With N12, we obtain for BaRuAs2 (space group No. 166) a heat of formation of -0.56 eV per atom.
With HSE06, we obtain for V4SiSnC2 (space group No. 187) a heat of formation of -0.53 eV per atom.
Calculations on SrSnWO6 (space group No. 149) with PBEsol yield a heat of formation of -2.29 eV per atom.
With vdW-DF3-opt1, we obtain for Hf2Pd (space group I4/mcm) (remark: doubtful: it includes the strain energy of another functional's geometry) a heat of formation of -0.46 eV per atom.